Calculated properties

## fluorine interstitial defect in amorphous In-Ga-Zn oxide of metal composition In:Ga:Zn = 4:1:1, fluoride site at q = -1, F–In bond lengths 2.16, 2.26 and 2.38 Å, EF at the CBM, referenced to ½F2
DFT-r2SCAN results
remark: a learned potential made the glass; not checked against measurements; one site in one model
charged-state formation energy (q = -1): -2.84 eV

## substrate-free HfO2 film 8 cation layers thick, cut parallel to the (100) plane of the tetragonal P42/nmc crystal, Miller indices referred to a 3.6 × 3.6 × 5.2 Å cell, 4 H2O adsorbed per 37 Å² surface cell on each side
LDA on r2SCAN+rVV10 geometries results
remark: not checked against measurements
E_rel of the parent crystal (reference: bulk monoclinic P21/c): 114.6 meV per cation

## second transition state in the aqueous oxidation of the Si-H bond of Si(OSiH3)3-H (a cluster model of silicon's native oxide) by H2O2 with NH3, 3 further explicit waters, etchant at 1 mol/L, its parts already together, multistep oxidation; at this point: H-O forms, Si-H breaks and O-O breaks
ωB97M-V/SMD//B3LYP-D4 results
Si(central)–H(leaving) Wiberg index: 0.52
IAO charge on the central Si atom: 1.70 e
IAO partial charge of the leaving hydrogen atom: -0.17 e

## amorphous In-Ga-Zn oxide (In:Ga:Zn = 4:2:3), O atom (bonded to 2 In, 1 Ga and 1 Zn; 3.15 Å from the defect) at an O vacancy holding one H (charge +1; as H on metal; the missing O was bonded to 3 In; nearest metals In at 2.1 Å, In at 2.2 Å, In at 2.4 Å, In at 3.1 Å and In at 3.2 Å)
LAK on r2SCAN geometries results
remark: such values missed their lab check; a learned potential made the glass; the sign means little, as η is near 1
¹⁷O quadrupolar coupling constant C_Q: -2.69 MHz

## La3InC (Pm-3m), r2SCAN structure
HSE06 + Boltzmann transport with a constant mean free path results
remark: not checked against measurements
orbital contribution to the transverse MR ratio (3-axis avg., B·λ = 100 T·nm): 6.6 %
orbital contribution to the transverse MR ratio (3-axis avg., B·λ = 1000 T·nm): 130 %
longitudinal Lorentz-force magnetoresistance Δρ/ρ0 (three-axis mean, B × mean free path = 100 T nm): 3.3 %
longitudinal Lorentz-force magnetoresistance Δρ/ρ0 (three-axis mean, B × mean free path = 1000 T nm): 24 %

## amorphous SiO2 with 4.1 OH/nm², reaction O-H* + Ru(EtCp)2 → O-Ru(EtCp)* + EtCpH (Ru(EtCp)2 = bis(ethylcyclopentadienyl)ruthenium) at a full inhibitor layer of bis(dimethylamino)dimethylsilane (bound by SiMe2(NMe2)2 + H* → SiC4H12N* + C2H7N; 2.1 per nm²), 1.45 nm² of surface per supercell
r2SCAN+rVV10 results
remark: one patch of a glass that a learned potential made; the slab has a lower form
net Bader charge of the reacting O atom at the TS: -1.47 e
net Bader charge of the reacting H atom at the TS: 0.42 e
net Bader charge of the reacting Ru atom at the TS: 0.77 e
net Bader charge of the reacting C atom at the TS: -0.20 e

## amorphous InGaZnO4 quenched at 3 K/ps, O atom (bonded to 1 In and 2 Ga; 3.89 Å from the defect) at an O vacancy (charge 0; the missing O was bonded to 1 In, 1 Ga and 1 Zn; nearest metals In at 1.7 Å, Zn at 2.0 Å, Ga at 2.1 Å, Zn at 2.8 Å and Ga at 3.1 Å)
HSE06 on r2SCAN geometries results
remark: such values missed their lab check; a learned potential made the glass; it may ionize in a larger cell
¹⁷O quadrupolar coupling constant C_Q: 3.84 MHz

## β-silicon nitride, pair made of an Al-on-Si substitution and an O interstitial (Al(Si)–O(i)), charge 0, spin 1/2, about C1 symmetry, nucleus: Si with 4 N at 1.71 to 1.81 Å, 2.67 Å from the atom with the most spin
r2SCAN on HSE06 geometries results
spin density integrated over the atom's Voronoi cell: 0.009 electrons

## diamond cubic silicon (Fd-3m), substitutional Cd (CdSi), charge +1, spin 3/2, about Td symmetry, nucleus: Si with 3 Si at 2.33 Å and 1 Cd at 2.58 Å, 2.58 Å from the atom with the most spin, mean of 4 alike
DD-PBE0 on HSE06 geometries results
spin density integrated over the atom's Voronoi cell: 0.263 electrons

## wz-GaN with a cation-site Y concentration of 33.3%, unstressed single-domain crystal, disorder represented by a single Ga32Y16N48 quasirandom cell
DFT-r2SCAN results
remark: not checked against measurements
elastic tensor component C11: 233 GPa
elastic tensor component C12: 124 GPa
elastic tensor component C13: 115 GPa
elastic tensor component C33: 214 GPa
elastic tensor component C44: 63 GPa

## 180° wall between polar domains on the (10-10) plane of wurtzite Al0.583Sc0.417N, zigzag inversion domain boundary (IDB*), single random configuration of 216 sites
PBEsol on r2SCAN+rVV10 geometries results
remark: not checked against measurements
domain wall energy: 150 mJ/m²
average domain wall migration barrier per unit area for a one-step advance of a flat wall: 211 mJ/m²

## gaseous ClF3
PBE0-D3(BJ) results
electric dipole moment: 0.56 D
E(HOMO): -9.82 eV
theoretical E_gap (HOMO-LUMO): 6.10 eV
ZPVE: 19.0 kJ mol⁻¹
standard molar entropy at 298 K: 281 J/(mol K)
harmonic IR peak position of the most intense band: 719 1/cm

## atomic H adsorbed on Mo(110) precovered with 14.3 Si per nm², 1.12 nm² cell
RPBE//rev-vdW-DF2 results
remark: the same calculation in rev-vdW-DF2 missed its lab check on clean surfaces
E_f [reference species: H2(g)]: -0.21 eV
shift in adsorption energy vs. the clean surface (positive if weaker): 0.37 eV

## oxygen vacancy with incorporated nitrogen near the interface between amorphous HfO2 and the amorphous In2O3 beneath it, in the amorphous HfO2, 0.0 Å away from interface 1
DFT-HSE06 results
remark: one site in one model
net spin magnetic moment in charge state +3: 0.00 μ_B
d_min of the N atom (bond to O, q = +3): 1.394 Å
IAO partial charge on N (charge state +3): -0.15 e

## the aqueous equilibrium [TaF2(OH)3(H2O)] + HF ⇌ [TaF3(OH)2(H2O)] + H2O
PBE0-D3(BJ)/SMD//B3LYP-D4 with 12 explicit outer waters results
remark: not checked against measurements, and ωB97M-V/SMD's mean absolute error on binding constants is 1.8 log units
decimal logarithm of the equilibrium constant K at 25 °C: 4.1

## amorphous gallium-zinc oxide (2:1 Ga:Zn), O atom (bonded to 2 Ga and 2 Zn; 2.88 Å from the defect) at an O vacancy holding one H (charge -1; as H on metal; the missing O was bonded to 2 Ga and 1 Zn; nearest metals Ga at 1.4 Å, Zn at 1.5 Å, Ga at 2.1 Å, Zn at 3.1 Å and Ga at 3.3 Å)
DFT-r2SCAN results
remark: not checked against measurements; a learned potential made the glass; metals trap two of the electrons, and in HSE06 such forms are almost never as stable as charge +1; without the cell's charged background, about 0.2 eV higher per unit of positive charge; with the core hole its sign may differ
O 1s BE shift (initial state only) vs. mean O BE of the defect-free film: 0.18 eV
O 1s BE shift (initial state only, same atom, defective minus pristine): -0.14 eV

## gas-phase abstraction Al(CH3CH(CH3)O)(CH3)2 + CH3 → Al(CH3C(CH3)O)(CH3)2 + CH4
CCSD(T)//ωB97X-D3(BJ) results
heat of reaction ΔH at 298 K: -45.7 kJ mol⁻¹

## reaction Ir(CH3CH(CH2)CH3)F5* → Ir(CH3C(CH2)CH3)F5* + H* on Al/Ir-terminated IrAl(110)
harmonic transition-state theory on r2SCAN+rVV10//rev-vdW-DF2 results
remark: the same calculation in rev-vdW-DF2 missed its lab check on barriers; a bond is so stretched that an adsorbate may be little more than its pieces
log10(kf/s⁻¹) at 200 °C: 6.8
log10(kf/s⁻¹) at 300 °C: 7.9
log10(kf/s⁻¹) at 400 °C: 8.7

## SrTiO3 (perovskite, 4 f.u. cell, 1 Ba in place of Sr), (110)-oriented film under +2% biaxial strain, space group Pm, pseudocubic axes with a ≤ b
r2SCAN+rVV10 results
remark: this method missed its lab check; for one orientation of the dopants; the cell is polar, so this may be a frozen ferroelectric's response; r2SCAN+rVV10 missed a lab check of how strain shifts anatase's soft mode; omits the quantum motion that keeps real SrTiO3 non-polar
frequency of the a-polarised soft phonon: 133 1/cm
soft-mode frequency ωs in the b direction: 133 1/cm
soft-mode wavenumber along c: 96 1/cm
soft-mode dielectric strength normalised to the sum over all polar phonons (E ∥ a): 0.12
fractional soft-mode contribution to ε_ion along b: 0.12
relative weight of the soft mode in the phonon part of the permittivity (E ∥ c): 0.13

## 4H-SiC (P63mc) doped with arsenic to 1.0×10²¹ cm⁻³ (2.08% of the carbon sites), periodic array of neutral dopants, site beside 4 Si (hexagonal), at the undoped r2SCAN lattice, site symmetry 3m
DFT-r2SCAN results
remark: not checked against measurements; another form is close in energy, and other methods may prefer it
spin-orbit-induced change in the band-filling energy EF − Ec of the undoped host at equivalent rigid-band electron doping: 0.000 eV

## near-interfacial V_Si center in a Si4O5N2-on-Si(001) stack, 8.9 Å past interface 2 into silicon, position bonded to 4 Si, electron chemical potential at the Si VBM, atomic chemical potential from Si
HISS results
remark: one site in one model; a nearby site is lower; a lower state of another sort isn't counted; not checked against measurements
ΔHf (q = +1): 4.33 eV
ΔHf (q = -1): 5.64 eV

## hydroxylated w-ZnO(0001) with a bridging OH density of 5.6 nm⁻², band of the antisymmetric C-H stretch of CH3 bonded to Si (6 modes per cell) at the reacting site after the step O-H* + SiMe3(NMe2) → O-SiMe3* + HNMe2, computational cell 1.1 nm² in area
DFT-PBEsol results
remark: the slab has an unscreened polarization field; the product may have lower forms
mean bond length ⟨r⟩ of the stretching bonds: 1.105 Å

## LaB6 (Pm-3m), r2SCAN structure
LAK + Boltzmann transport with a constant mean free path results
remark: not checked against measurements
orbital contribution to the transverse MR ratio (3-axis avg., B·λ = 100 T·nm): 1.1 %
orbital contribution to the transverse MR ratio (3-axis avg., B·λ = 1000 T·nm): 16 %
longitudinal Lorentz-force magnetoresistance Δρ/ρ0 (three-axis mean, B × mean free path = 100 T nm): 1.2 %
longitudinal Lorentz-force magnetoresistance Δρ/ρ0 (three-axis mean, B × mean free path = 1000 T nm): 15 %

## H atom loss from gaseous BH3 to form BH2
r2SCAN-D4//ωB97X-D3(BJ) results
remark: not checked against measurements
BDE at 0 K: 4.28 eV

## amorphous Al2O3 on amorphous InGaZnO4, added N atom (bonded to 1 Al at 1.78 Å, 1 Ga at 1.89 Å and 1 In at 2.12 Å; 0.1 Å into the amorphous InGaZnO4 from the interface) at an O vacancy with added N (charge -1; 0.1 Å into the amorphous InGaZnO4 from the interface) in a stack
HSE06 ΔSCF results
remark: atoms' shifts narrowly missed their lab check; one small model of the interface; includes a wider rearrangement of the stack
N 1s binding energy relative to the valence band maximum of amorphous InGaZnO4, calibrated to one measured peak: 393.01 eV

## aluminum-doped HfO2, antipolar orthorhombic phase (Pbca), 6.25% of cation sites doped, 1.56% of oxygen sites vacant as compensation, in-plane lattice fixed to the polar phase's (001) plane at -3% biaxial strain, most stable orientation of this phase, one Hf30Al2O63 special quasirandom structure
DFT-PBEsol results
remark: not checked against measurements
energy relative to the polar orthorhombic Pca2_1 film: -64.6 meV per formula unit

## W on Ga's site near the interface of amorphous SiO2 on amorphous InGaZnO4 (model 2), in the amorphous InGaZnO4, 4.0 Å away from interface 1
DFT-HSE06 results
remark: one site in one model; shallow levels aren't counted; includes a wider rearrangement of the stack
stable charge q between the valence and conduction band edges of a-InGaZnO4: 3 e

## zinc-blende Si0.5Ge0.5, C interstitial (C(i)), an ordered alloy, charge -1, spin 1/2, about Cs symmetry, nucleus: Ge with 4 Si at 2.37 to 2.40 Å, 3.72 Å from the atom with the most spin, mean of 2 alike
r2SCAN on HSE06 geometries results
remark: the isotropic part lacks core polarization
isotropic ⁷³Ge hyperfine constant: -13.4 MHz
anisotropic ⁷³Ge hyperfine coupling constant b (A∥ = a + 2b): -1.29 MHz

## a single Ru adatom on one layer of pseudomorphic Pd on W(110)
r2SCAN+rVV10 results
remark: not checked against measurements; the added element's arrangement is assumed
hopping diffusion barrier E_hop along the lowest-barrier direction: 0.401 eV

## gas-phase ion-pair dissociation e⁻ + SiF(OH) → Si(OH)⁺ + F⁻ + e⁻
CCSD(T)//ωB97X-D3(BJ) results
remark: not checked against measurements
thermodynamic energy threshold E_thr at 0 K: 9.82 eV

## second intermediate in the aqueous cleavage of the Si-O bond of Si(OSiH3)2(OH)-OSiH3 (a cluster model of SiO2) by water (helped by NH4⁺), 3 further explicit waters, etchant at 1 mol/L, associative path; at this point: adduct
B3LYP-D4/C-PCM results
Si-O bond distance (bond to the leaving group): 2.006 Å

## NH2NH adsorbed on Ru(0001) precovered with 1.9 chd per nm², 1.59 nm² cell, chd: 1,3-cyclohexadiene
optB88-vdW//rev-vdW-DF2 results
remark: the same calculation in rev-vdW-DF2 missed its lab check on clean surfaces; the clean surface's cell may differ in width
shift in adsorption energy vs. the clean surface (positive if weaker): 0.32 eV